Calculated properties

r2SCAN ΔSCF on r2SCAN+rVV10 geometries gives a C atom (bonded to H and 2 C, and to Hf of the surface) of intact adsorbed hexafluoroacetylacetone (enol) on hydroxylated monoclinic HfO₂(1̄11) slab carrying 2.3 terminal OH groups, 2.3 bridging OH groups and 2.3 H₂O molecules per square nanometer of surface (at a coverage of 0.76/nm²) (remark: its lab check passed, but had no case like this; at best metastable, as a reacted form is lower; a bond of the surface opens) a core-level C 1s binding energy (from the vacuum level of the adsorbate-free surface, calibrated to one measured line) of 289.06 eV.

r2SCAN ΔSCF on r2SCAN+rVV10 geometries predicts that a C atom (in C9H24HfN3; bonded to 2 H, N and C; one of 3 alike) of the adsorbed product of the step Hf(NEtMe)4 → Hf(NEtMe)3* + NEtMe* on hydroxyl-free, siloxane-reconstructed α-quartz SiO₂(0001) surface (at a coverage of 0.70/nm²) (remark: its lab check passed, but had no case like this; the product may have lower forms) has a core-level C 1s binding energy (from the vacuum level of the adsorbate-free surface, calibrated to one measured line) of 290.95 eV.

r2SCAN ΔSCF on r2SCAN+rVV10 geometries predicts that a C atom (in C4H10N; bonded to 3 H and C; one of 2 alike) of the adsorbed product of the step SiH2(NEt2)2 → SiH2(NEt2)* + NEt2* on ZnO(101̄0) (wurtzite, clean surface) (at a coverage of 0.75/nm²) (remark: its lab check passed, but had no case like this; the product may have lower forms) has a core-level C 1s binding energy (from the vacuum level of the adsorbate-free surface, calibrated to one measured line) of 289.80 eV.